{"formula": "defect chalcopyrite MnGa2Se4", "case": "90° spin spiral", "xc": "PBEsol+U", "net moment [μB per atom]": 0.00}